Calculations on the band of the antisymmetric Si-H stretch of SiH3 bonded to Ge (2 modes per cell) at the reacting site after the step SiH3Cl(g) → SiH3* + Cl* (at neighbouring atoms of two dimers in one row (bare Ge and bare Ge)) on otherwise H-covered Si(001)-2×1 (2.4 nm² cell) with r2SCAN+rVV10 (remark: not checked against measurements; this method's intensities are noisy on Si and Ge, and weak ones by twofold or more; the product may have lower forms) yield an out-of-plane IR intensity per cell of 8.8 km/mol. Calculations on the band of the skeletal bend at C bonded to two C and Si (mixed with the C-C stretch of CH bonded to two C; Si-C stretch of C bonded to two C and Si; one mode per cell) at the reacting site after the step O-H* + SiPh(OMe)3 → O-SiPh(OMe)2* + MeOH on a-SiO$_2$ with 4.1 surface OH sites per nm² (cell area 1.5 nm²) with PBEsol (remark: not checked against measurements; one small patch, and a learned potential made the glass; the product may have lower forms; rough, from few k-points) yield an in-plane IR intensity per cell (x + y) of 170 km/mol. Calculations on the band of the antisymmetric N-H stretch of hydrogen-bonded NH2 bonded to Si (6 modes per cell) on β-Si$_3$N$_4$(10$\bar{1}$0) with NH$_2$ and NH coverages of 4.5 and 4.5 nm⁻² (cell area 1.3 nm²) with PBEsol (remark: not checked against measurements; rough, from few k-points) yield an in-plane IR intensity per cell (x + y) of 190 km/mol.